Crystal & Symmetry & System & Functional & Result \\
\hline
TiAu2 & I4/mmm, tetragonal & - & MS1 & density of states within about 0.2 eV of the Fermi level 0.433 states/eV per atom; mean Fermi velocity 3.198 10⁵ m/s; spin polarisation near the Fermi level 47.22 %; largest spin moment on one atom 0.378 μB \\
TaNb2HfN4 & Pmm2, orthorhombic & - & optB88-vdW & density of states within about 0.2 eV of the Fermi level 0.411 states/eV per atom \\
TaNbCu3Al3 & P4mm, tetragonal & -3% equibiaxial strain in (001) & mBEEF & density of states within about 0.2 eV of the Fermi level 0.484 states/eV per atom \\
Cu3Si & Pm-3m, cubic & - & r2SCAN & density of states within about 0.2 eV of the Fermi level 0.271 states/eV per atom; mean Fermi velocity 10.17 10⁵ m/s \\
BaNiCu2 & R-3m, rhombohedral & - & PBEsol & density of states within about 0.2 eV of the Fermi level 0.558 states/eV per atom; mean Fermi velocity 4.575 10⁵ m/s; shear modulus (Hill average) 24.57 GPa; Young's modulus (Hill average) 65.48 GPa; elastic constant C11 153.1 GPa; elastic constant C12 57.37 GPa \\
Ti2NbMoN2 & Imm2, orthorhombic & constrained to the Ti2VMoN2 lattice & TM & density of states within about 0.2 eV of the Fermi level 0.509 states/eV per atom \\
Zr2VC3 & I4/mmm, tetragonal & - & WC & density of states within about 0.2 eV of the Fermi level 0.408 states/eV per atom \\
MgPd2Cd & Fm-3m, cubic & - & r2SCAN+D3(BJ)-ATM & density of states within about 0.2 eV of the Fermi level 0.389 states/eV per atom; mean Fermi velocity 8.531 10⁵ m/s; Drude plasma energy (mean over directions) 7.466 eV; resistivity times mean free path, ρλ (mean over directions) 8.710 10⁻¹⁶ Ω m² \\